DFT results

crystal & space group & method & result \\
\hline
Sr$_2$TaVO$_6$ & I4/m & r²SCAN+U & nearest neighbours (Ta–O) 1.98 Å; nearest neighbours (V–O) 1.98 Å; nearest neighbours (Sr–O) 2.63 Å \\
Ti3O2 & R-3c & r²SCAN & nearest neighbours (Ti–O) 2.07 Å \\
In$_3$CrF$_6$ & R$\bar{3}$ & r²SCAN+U & nearest neighbours (Cr–F) 1.92 Å; nearest neighbours (In–F) 2.30 Å \\
AgMnCr4S8 & F-43m & r²SCAN & nearest neighbours (Cr–S) 2.38 Å; nearest neighbours (Mn–S) 2.38 Å; nearest neighbours (Ag–S) 2.44 Å \\